First-principles data

- clean W(110) surface, surface W atom (bonded to 10 W, and to 3 C of the adsorbate; 0.1 Å above the adsorbate-free surface's top heavy atom) beside intact adsorbed (benzene)(1,3-cyclohexadiene)ruthenium, adsorbate coverage of 0.88 per nm²: r2SCAN on r2SCAN+rVV10 geometries (remark: partly dissociated, with a bond stretched by over 18%) Bader charge on W in the ground state 0.39 e, atoms-in-molecules (AIM) charge on W with the core vacancy present and its charge counted -0.21 e